Computed values

We ran DFT-HSE06 on MgCdZnSe₃ [R3m, #160] and found that its theoretical direct band gap is 2.119 eV.